DFT results

Q: What does r2SCAN meta-GGA give for Au3Cu2Ba (space group P6/mmm, hexagonal)?
A: The zz component of the Au electric-field-gradient tensor in its principal axis system is 23.4 ×10²¹ V/m², the gold electric field gradient (EFG) asymmetry parameter is 0.63, the magnitude of CQ(Au) is 310 MHz and the highest ν_NQR(Au) is 165 MHz.